DFT results

- Ta2NbCN2 (Cm), hafnium at the tantalum position (Hf_Ta) (site 2 of 4), 1 of 12 replaced: r2SCAN meta-GGA lattice constant a 7.724 Å, lattice constant b 2.988 Å, lattice constant c 11.82 Å, mean distance from the doped site to its 6 nearest neighbours 2.287 Å, change in volume per atom 0.675 %
- Cd2P3I (C2/c), (010) face, slab thickness = 13.9 Å: r2SCAN meta-GGA surface energy 0.8 J/m²
- Ti2Sn3S6Se4 (C2/m): TM density of states within about 0.4 eV of the Fermi level 0.223 states/eV per atom
- NiB (Cmcm), Li substituting for Ni, 1 in 12: HISS density of states within about 0.4 eV of the Fermi level 0.181 states/eV per atom